DFT results

When Ni(CO)2(ads) → Ni(CO)(ads) + CO(ads) on mixed-terminated (Ni/Si) NiSi(111) is calculated with RPBE//rev-vdW-DF2 (remark: this method puts whole depositions too far uphill), the reaction energy (each species adsorbed separately) is -0.40 eV.
When a substitutional Co atom in the top layer of Ru(0001) is calculated with r²SCAN+rVV10 on rescaled rev-vdW-DF2 geometries (remark: the same calculation in rev-vdW-DF2 missed its lab check on pure metals), the substitution energy (Co taken from ferromagnetic solid Co, Ru returned to solid Ru) is 0.19 eV.
When O on an interstitial site at the Shockley partial with a 30° angle between Burgers vector and dislocation line in Si in Fd-3m, No. 227 (Burgers vector 1/6⟨112⟩, line along ⟨110⟩, glide plane (111), core structure: glide set, with its core atoms paired along the line, one defect per 15.4 Å of line) is calculated with r2SCAN (remark: this method missed its lab check), the binding energy to the dislocation (positive if they attract, Fermi level 0.14 eV above the valence band) is 0.92 eV and the binding energy to the dislocation (positive if they attract, Fermi level 0.73 eV above the valence band) is 0.92 eV.
When the aqueous equilibrium [Sb(OH)3] + NH3 ⇌ [Sb(NH3)(OH)3] is calculated with PBE0-D3(BJ)/SMD//B3LYP-D4 with no outer waters (remark: not checked against measurements, and ωB97M-V/SMD's mean absolute error on binding constants is 8.1 log units), the log10 of the equilibrium constant at 25 °C is -1.7.
When a free-standing (100) film of 6 cation layers cut from polar orthorhombic (Pca21) ZrO2 (polar axis c, at -3% biaxial strain, bare) is calculated with r²SCAN+rVV10 (remark: this method missed its lab check), the change from the bulk in the spacing between cation layers 1 and 2 (counted from the surface, mean of both faces) is 1.9 %, the change from the bulk in the spacing between cation layers 2 and 3 (counted from the surface, mean of both faces) is 0.9 % and the change from the bulk in the spacing between cation layers 3 and 4 (counted from the surface, mean of both faces) is 0.5 %.
When the gas-phase reaction InF2(OH) → InF(OH) + F is calculated with ωB97M-V//PBE0-D3(BJ) (remark: not checked against measurements), the bond dissociation enthalpy at 298 K is 436.0 kJ/mol, the Gibbs energy of reaction at 298 K and 1 bar is 397 kJ/mol, the Gibbs energy of reaction at 500 K and 1 bar is 369 kJ/mol and the Gibbs energy of reaction at 700 K and 1 bar is 342 kJ/mol.
We ran RPBE//rev-vdW-DF2 on the reaction MoNI* + H* → MoN* + HI* on Mo/N-terminated β-Mo2N(001) (remark: this method puts whole depositions too far uphill) and found that its reaction energy (each species adsorbed separately) is 2.61 eV.
We ran HSE06 on r²SCAN+rVV10 geometries on yttrium-doped ZrO2, monoclinic P21/c polymorph, 6.25% cation-site substitution, 1.56% of O sites vacant as compensation (clamped to the polar phase's (001) plane at 0% biaxial strain, in its own lowest orientation, one quasi-random Zr30Y2O63 cell) (remark: not checked against measurements) and found that its highest filled level relative to the polar Pca21 film's (aligned at the anions) is -0.09 eV and its lowest empty level relative to the polar Pca21 film's (aligned at the anions) is 0.25 eV.
When an In atom (neighbours O at 2.07, 2.10, 2.14, 2.22 and 2.29 Å; nearest metal Ga at 3.03 Å) in amorphous indium-gallium oxide (3:1 In:Ga) (defect-free, quenched sample 2) is calculated with LAK ΔSCF on r²SCAN geometries (remark: not checked against measurements; a learned potential made the glass), the core-level In 3d binding-energy shift (relative to its element's mean in the defect-free film) is -0.12 eV.
We ran HISS on the point defect Rh_Hf in m-HfO2 (net spin 1 μB at charge -4 and 0 μB at charge -5) (remark: one charge is never the lowest (negative U)) and found that its mass-weighted displacement ΔQ between the charge states (-4/-5) is 4.52 amu^½ Å and its largest displacement of an atom between the charge states (-4/-5) is 0.37 Å.
When the etch step (*O)SiF3 + HCl(g) → *OH + SiClF3(g) (HCl breaking the last Si-O back bond; once the site has reacted with 2 HF) on amorphous SiO2 surface bearing 4.1 OH per square nanometre (at a site where one Si atom starts bonded to F at 1.56, F at 1.57, F at 1.57, O at 1.60 Å, 1.45 nm² cell) is calculated with transition-state theory on ωB97M-V//r²SCAN+rVV10 with a CCSD(T) cluster correction (remark: r2SCAN+rVV10 missed its lab check on barriers; one patch of a glass that a learned potential made; one site of one small amorphous model; the surface is metastable, as it has a lower form), the log10 of the rate of crossing the barrier in s⁻¹ (from the gas at 1 Torr, per free site, 25 °C) is -18.8, the log10 of the rate of crossing the barrier in s⁻¹ (from the gas at 1 Torr, per free site, 250 °C) is -9.9, the log10 of the rate of crossing the barrier in s⁻¹ (from the gas at 1 Torr, per free site, 600 °C) is -5.0, the log10 of the rate constant of crossing the barrier in s⁻¹ (from the adsorbed state, 25 °C) is -14.4, the log10 of the rate constant of crossing the barrier in s⁻¹ (from the adsorbed state, 250 °C) is -3.2 and the log10 of the rate constant of crossing the barrier in s⁻¹ (from the adsorbed state, 600 °C) is 2.6.
We ran LDA on perovskite SrHfO3 (1 V_Sr + 2 H_i, 8-f.u. supercell) (lowest arrangement found, stress-free, space group Pm, pseudocubic axes a ≤ b ≤ c, single domain at 0 K and fixed strain) (remark: the same calculation in r2SCAN+rVV10 missed its lab check) and found that its lowest principal static permittivity is 25.0, its middle principal static permittivity is 26.6 and its highest principal static permittivity is 27.5.
We ran PBEsol + Boltzmann transport with a constant relaxation time on BaRh2B2 in I4/mmm (r2SCAN structure) (remark: the same calculation in r2SCAN missed its lab check on Hall coefficients for a constant mean free path; the mean Hall coefficient's sign depends on the scattering that is assumed) and found that its ordinary weak-field Hall coefficient at 295 K (negative if electron-like) (field along a) is -7.41 ×10⁻¹⁰ m³/C, its ordinary weak-field Hall coefficient at 295 K (negative if electron-like) (field along c) is 16.5 ×10⁻¹⁰ m³/C and its ordinary weak-field Hall coefficient at 295 K (negative if electron-like) (averaged over directions) is 0.574 ×10⁻¹⁰ m³/C.
We ran LAK on r²SCAN geometries on an O atom (bonded to 2 In and 2 Zn; 3.82 Å from the defect) at an O vacancy (charge 0; the missing O was bonded to 1 In, 1 Ga and 1 Zn; nearest metals Ga at 1.5 Å, In at 1.9 Å, Zn at 3.0 Å, Zn at 3.4 Å and Zn at 3.7 Å) in amorphous InGaZnO4 of low density (5.24 g/cm³) (remark: such values missed their lab check; a learned potential made the glass) and found that its quadrupole coupling C_Q of ¹⁷O is 3.27 MHz.
When the gas-phase dissociative ionization e⁻ + PdCp(NH2) → Pd(NH2) + Cp⁺ + 2 e⁻ is calculated with r²SCAN-D4//ωB97X-D3(BJ) (remark: not checked against measurements), the thermochemical threshold energy at 0 K is 10.63 eV.
We ran r²SCAN+rVV10 on Co-doped polar orthorhombic Hf0.5Zr0.5O2 (Pca2₁) with Co on 6.25% of cation sites and charge-compensating vacancies on 3.12% of O sites (stress-free, one quasi-random Hf15Zr15Co2O62 cell) and found that its volume per cation site is 33.43 Å³, its mean polar displacement of the anions from their fluorite sites is 0.245 Å and its net spin moment of the cell (from a start with parallel spins) is 6 μB.